Calculated properties

tetragonal tin(II) oxide, rhenium dopant on a tin site, growth conditions chosen to minimise the dopant's formation energy, chemical potentials of 0 eV (Re) and 0 eV (Sn) referenced to the elements by r2SCAN+rVV10 with HSE06 band edges (remark: an unsure finite-size correction; the defect may not keep this charge in a larger cell; not checked against measurements) => E_f(q = +2, E_F = E_VBM) 4.05 eV
Al7BN8 in #8, Ta_B, an ordered alloy, in the growth that favours it most, with chemical potentials relative to the elements of -0.86 eV for Ta and -0.91 eV for B by r2SCAN with HSE06 band edges (remark: the host itself is unstable; the chemical potentials are unsure; not converged with the cell's size; not checked against measurements) => E_f(q = -4, E_F = E_VBM) 22.10 eV, E_form (E_F at midgap) -0.59 eV
zinc-blende InSb in F-43m, Ta on In's site, in the growth that favours it most, with chemical potentials relative to the elements of -0.26 eV for Ta and -0.23 eV for In by r2SCAN+rVV10 with HSE06 band edges (remark: an unsure finite-size correction; not checked against measurements) => E_f(q = +2, E_F = E_VBM) 2.39 eV, E_f(q = +1, E_F = E_VBM) 2.42 eV, E_f(q = 0, E_F = E_VBM) 2.63 eV, E_f(q = -1, E_F = E_VBM) 3.67 eV, E_form (E_F at midgap) 2.60 eV
h-BN in P63/mmc, interstitial Ta, in the growth that favours it most, with chemical potentials relative to the elements of -0.92 eV for Ta by r2SCAN+rVV10 with HSE06 band edges (remark: a lower state may be missing; not checked against measurements) => E_f(q = +1, E_F = E_VBM) 3.82 eV, E_f(q = 0, E_F = E_VBM) 6.83 eV, E_f(q = -1, E_F = E_VBM) 11.38 eV, E_form (E_F at midgap) 6.58 eV
HfZrO4 (hafnium zirconate) in #2, Er_Zr, an ordered alloy, in the growth that favours it most, with chemical potentials relative to the elements of -8.1 eV for Er and -9.04 eV for Zr by r2SCAN with HSE06 band edges + a polaron self-interaction correction (remark: the guest's 4f shell is frozen; not checked against measurements) => E_f(q = 0, E_F = E_VBM) 1.82 eV
Ge (germanium), Te_Ge, in the growth that favours it most, with chemical potentials relative to the elements of -0.13 eV for Te and 0 eV for Ge by r2SCAN with HSE06 band edges (remark: an unsure finite-size correction; not checked against measurements) => E_f(q = +2, E_F = E_VBM) 1.21 eV, E_f(q = +1, E_F = E_VBM) 1.64 eV, E_f(q = 0, E_F = E_VBM) 2.40 eV, E_f(q = -2, E_F = E_VBM) 4.60 eV, E_form (E_F at midgap) 1.96 eV
alpha-quartz silicon(IV) oxide in #154, Na_Si, with the pure elements as reservoirs by DFT-HSE06 (remark: not converged with the cell's size; not checked against measurements) => E_f(q = +3, E_F = E_VBM) 6.80 eV
hexagonal lanthanum sesquioxide, Ni_La, with the pure elements as reservoirs by DFT-HSE06 (remark: a hybrid suits this metal reservoir poorly; not checked against measurements) => E_f(q = -2, E_F = E_VBM) 12.48 eV, E_f(q = -3, E_F = E_VBM) 17.01 eV
zinc blende aluminum monophosphide, W_i, in the growth that favours it most, with chemical potentials relative to the elements of 0 eV for W by r2SCAN with HSE06 band edges (remark: a lower state may be missing; an unsure finite-size correction; not checked against measurements) => E_f(q = +3, E_F = E_VBM) 1.79 eV
zinc blende GeSi, La_Si, with the pure elements as reservoirs by DFT-HSE06 (remark: not converged with the cell's size; a hybrid suits this metal reservoir poorly; not checked against measurements) => E_f(q = +1, E_F = E_VBM) 1.63 eV, E_f(q = 0, E_F = E_VBM) 2.10 eV
alpha-trisilicon tetranitride, As_i, in the growth that favours it most, with chemical potentials relative to the elements of 0 eV for As by r2SCAN with HSE06 band edges (remark: a lower state may be missing; not checked against measurements) => E_f(q = +2, E_F = E_VBM) 0.83 eV, E_f(q = +1, E_F = E_VBM) 2.98 eV, E_f(q = 0, E_F = E_VBM) 5.73 eV, E_f(q = -1, E_F = E_VBM) 9.27 eV, E_f(q = -2, E_F = E_VBM) 14.23 eV, E_f(q = -3, E_F = E_VBM) 19.47 eV
FeSi-type ruthenium monosilicide, B_i, in the growth that favours it most, with chemical potentials relative to the elements of -0.06 eV for B by r2SCAN with HSE06 band edges (remark: an unsure finite-size correction; a lower state may be missing; not checked against measurements) => E_f(q = +3, E_F = E_VBM) 1.43 eV, E_form (E_F at midgap) 2.54 eV
ZnInGaO4 (IGZO) in #160, As_O, on the 3a site with 1 Ga + 3 Zn neighbours at a mean 1.98 Å, in the growth that favours it most, with chemical potentials relative to the elements of 0 eV for As and -2.57 eV for O by r2SCAN with HSE06 band edges (remark: not checked against measurements) => E_f(q = +2, E_F = E_VBM) -0.44 eV, E_f(q = 0, E_F = E_VBM) 3.46 eV, E_f(q = -1, E_F = E_VBM) 6.09 eV
alpha-quartz germanium(IV) oxide, Sn_Ge, in the growth that favours it most, with chemical potentials relative to the elements of -0.33 eV for Sn and 0 eV for Ge by r2SCAN with HSE06 band edges + a polaron self-interaction correction (remark: not checked against measurements) => E_f(q = +1, E_F = E_VBM) 0.28 eV
tetragonal BaTiO3 in P4mm, Ta on Ti's site, in the growth that favours it most, with chemical potentials relative to the elements of 0 eV for Ta and -0.64 eV for Ti by r2SCAN with HSE06 band edges + a hydrogenic model with r2SCAN's band mass (remark: the perfect host is probably unstable at 0 K; not checked against measurements) => E_f(q = 0, E_F = E_VBM) 0.13 eV
tungstenite (tungsten(IV) sulfide) in #194, Ge_W, in the growth that favours it most, with chemical potentials relative to the elements of -1.2 eV for Ge and -2.74 eV for W by r2SCAN+rVV10 with HSE06 band edges (remark: the defect may not keep this charge in a larger cell; not checked against measurements) => E_f(q = +2, E_F = E_VBM) 4.73 eV
ScAl7N8 in #8, W_i, an ordered alloy, in the growth that favours it most, with chemical potentials relative to the elements of 0 eV for W by r2SCAN with HSE06 band edges (remark: a lower state may be missing; not checked against measurements) => E_f(q = +2, E_F = E_VBM) 3.00 eV, E_f(q = +1, E_F = E_VBM) 5.96 eV, E_f(q = 0, E_F = E_VBM) 10.18 eV, E_form (E_F at midgap) 8.35 eV
CuAu-ordered GaAlAs2 in #115, Cr_i, an ordered alloy, in the growth that favours it most, with chemical potentials relative to the elements of -0.07 eV for Cr by r2SCAN with HSE06 band edges (remark: a lower state may be missing; the defect may not keep this charge in a larger cell; not checked against measurements) => E_f(q = -1, E_F = E_VBM) 5.22 eV
GaN (gallium mononitride), Pt_Ga, in the growth that favours it most, with chemical potentials relative to the elements of -1.36 eV for Pt and -0.27 eV for Ga by r2SCAN with HSE06 band edges (remark: an unsure finite-size correction; not checked against measurements) => E_f(q = +3, E_F = E_VBM) 4.82 eV, E_f(q = -3, E_F = E_VBM) 16.02 eV
4H-carborundum, Mo_i, in the growth that favours it most, with chemical potentials relative to the elements of -0.3 eV for Mo by r2SCAN with HSE06 band edges (remark: a lower state may be missing; the defect may not keep this charge in a larger cell; not checked against measurements) => E_f(q = -1, E_F = E_VBM) 12.51 eV
α-tellurium(IV) oxide in #92, N_i, in the growth that favours it most, with chemical potentials relative to the elements of -1.03 eV for N by r2SCAN with HSE06 band edges (remark: a lower state may be missing; not checked against measurements) => E_f(q = +3, E_F = E_VBM) -0.28 eV, E_f(q = +2, E_F = E_VBM) 1.55 eV, E_f(q = +1, E_F = E_VBM) 3.18 eV, E_f(q = 0, E_F = E_VBM) 4.80 eV, E_f(q = -2, E_F = E_VBM) 10.12 eV, E_f(q = -3, E_F = E_VBM) 11.66 eV
bixbyite diindium trioxide in #206, Pd_i, with the pure elements as reservoirs by DFT-HSE06 (remark: a lower state may be missing; a hybrid suits this metal reservoir poorly; not checked against measurements) => E_f(q = 0, E_F = E_VBM) 3.70 eV
yttrium aluminum garnet (Y3Al5O12), In_Y, in the growth that favours it most, with chemical potentials relative to the elements of -2.98 eV for In and -8.43 eV for Y by r2SCAN with HSE06 band edges (remark: not checked against measurements) => E_f(q = +2, E_F = E_VBM) -0.38 eV, E_f(q = 0, E_F = E_VBM) 0.35 eV, E_form (E_F at midgap) 0.35 eV
2H-MoSe2 in P63/mmc, In on Mo's site, in the growth that favours it most, with chemical potentials relative to the elements of -1.68 eV for In and -2.27 eV for Mo by r2SCAN+rVV10 with HSE06 band edges (remark: not checked against measurements) => E_f(q = 0, E_F = E_VBM) 3.65 eV, E_f(q = -1, E_F = E_VBM) 4.17 eV, E_f(q = -2, E_F = E_VBM) 5.28 eV, E_f(q = -3, E_F = E_VBM) 6.68 eV, E_form (E_F at midgap) 3.48 eV
beta-gallium sesquioxide in #12, Ag_i, in the growth that favours it most, with chemical potentials relative to the elements of 0 eV for Ag by r2SCAN with HSE06 band edges (remark: a lower state may be missing; the defect may not keep this charge in a larger cell; an unsure finite-size correction; not checked against measurements) => E_f(q = +4, E_F = E_VBM) -0.59 eV
fluorite ceric oxide, W_Ce, in the growth that favours it most, with chemical potentials relative to the elements of -0.29 eV for W and -4.6 eV for Ce by r2SCAN with HSE06 band edges + a polaron self-interaction correction (remark: not checked against measurements) => E_f(q = +1, E_F = E_VBM) -1.45 eV
cassiterite (tin(IV) oxide), Ti_Sn, in the growth that favours it most, with chemical potentials relative to the elements of -4.39 eV for Ti and 0 eV for Sn by r2SCAN with HSE06 band edges + a polaron self-interaction correction (remark: not checked against measurements) => E_f(q = +1, E_F = E_VBM) 0.03 eV
cubic yttrium sesquioxide, Ta_i, with the pure elements as reservoirs by DFT-HSE06 (remark: a lower state may be missing; a hybrid suits this metal reservoir poorly; not checked against measurements) => E_f(q = +4, E_F = E_VBM) -8.53 eV, E_f(q = +3, E_F = E_VBM) -5.56 eV, E_f(q = +2, E_F = E_VBM) -2.33 eV, E_f(q = +1, E_F = E_VBM) 1.96 eV, E_f(q = 0, E_F = E_VBM) 6.59 eV, E_f(q = -1, E_F = E_VBM) 11.68 eV
monoclinic hafnium(IV) oxide, Se_O, on the 4e site with 3 Hf + 1 O neighbours at a mean 2.19 Å, in the growth that favours it most, with chemical potentials relative to the elements of 0 eV for Se and -3.38 eV for O by r2SCAN with HSE06 band edges (remark: not checked against measurements) => E_f(q = +3, E_F = E_VBM) -2.28 eV, E_f(q = +2, E_F = E_VBM) -1.01 eV, E_f(q = +1, E_F = E_VBM) 1.38 eV, E_f(q = 0, E_F = E_VBM) 3.36 eV, E_f(q = -1, E_F = E_VBM) 9.06 eV, E_f(q = -2, E_F = E_VBM) 14.41 eV
tetragonal lead(II) titanate in #99, C_Ti, in the growth that favours it most, with chemical potentials relative to the elements of -2.63 eV for C and -7.92 eV for Ti by r2SCAN with HSE06 band edges (remark: not checked against measurements) => E_f(q = +2, E_F = E_VBM) 1.45 eV, E_f(q = +1, E_F = E_VBM) 1.86 eV, E_f(q = 0, E_F = E_VBM) 1.67 eV, E_f(q = -1, E_F = E_VBM) 5.55 eV, E_f(q = -2, E_F = E_VBM) 7.89 eV, E_form (E_F at midgap) 1.67 eV
ferroelectric LiNbO3 in R3c, B on Li's site, in the growth that favours it most, with chemical potentials relative to the elements of -1.21 eV for B and -1.97 eV for Li by r2SCAN with HSE06 band edges + a polaron self-interaction correction (remark: not checked against measurements) => E_f(q = +1, E_F = E_VBM) -2.15 eV
zinc-blende ZnSe in F-43m, interstitial F, in the growth that favours it most, with chemical potentials relative to the elements of -3.05 eV for F by r2SCAN with HSE06 band edges (remark: a lower state may be missing; not checked against measurements) => E_f(q = +1, E_F = E_VBM) 1.59 eV, E_f(q = -1, E_F = E_VBM) 2.20 eV, E_form (E_F at midgap) 0.99 eV